Calculated properties

rev-vdW-DF2 predicts that Mn in place of one Ru atom 0.3 Å below the Ru(10-11) surface has a height of Mn relative to the top atomic plane of the clean surface of -0.29 Å, a displacement Δr of Mn from its nominal lattice site of 0.03 Å, a closest manganese–ruthenium contact distance of 2.61 Å, a Bader charge of the manganese atom of 0.50 e, a magnetic moment change of the slab of 2.4 Bohr magnetons and a greatest distance moved by a host atom of 0.04 Å.